Calculated properties

Task: estimate the DD-PBE0 on HSE06 geometries result for a complex of O-site F and Hf-site Sc in polar orthorhombic hafnium oxide [No. 29] (charge -1, spin 1/2, on the O site with 3 Hf at a mean 2.10 Å, about C1 symmetry, nucleus: Hf with 7 O at 2.05 to 2.23 Å, 3.41 Å from the atom with the most spin) (remark: this charge is never the stable one; the electron may be partly the host's own).
Answer: net spin on the atom (in its Voronoi cell) 0.019 electrons

Q: What does PBEsol give for the band of the Si-O stretch of O bonded to Hf and Si (mixed with the Hf-O stretch of O bonded to Hf and Si; one mode per cell) at the reacting site before the step O-HfCl3* + H2O2 → O-HfCl2(OOH)* + HCl (earlier: HfCl4 binds at O-H and loses Cl as HCl) on (101)-oriented alpha-cristobalite SiO₂ with 4.9 Q3 Si-OH surface sites per nm² (1.6 nm² surface cell)?
A: The mean length of the stretching bonds is 1.629 Å.